bare Mo(110) vs. a-Ta2O5 (4.7 OH/nm²), initial uptake of MoCl5 after the inhibitor aniline (100 Pa; a layer with a one-molecule gap in each cell wherever it stays), precursor at 10 Pa by transition-state theory on r2SCAN+rVV10 (no better than guessing on published processes) (remark: this method missed its lab check on sticking probabilities; first steps on ideal surfaces, not a film's selectivity; one patch of a glass that a learned potential made; the limits are for a further step that takes 1 s or no time; the slab has a lower form; this approach missed its lab check on selectivity; uptake on Mo(110) may be too high; uptake on Ta2O5 may be too low) -> lower limit of log_10[R_uptake(Mo(110))/R_uptake(Ta2O5)] at 250 °C 0.2, lower limit of log_10[R_uptake(Mo(110))/R_uptake(Ta2O5)] at 400 °C 0.9, upper bound of log_10(r_Mo(110)/r_Ta2O5), r = uptake rate, at 250 °C 1.4, upper bound of log_10(r_Mo(110)/r_Ta2O5), r = uptake rate, at 400 °C 2.1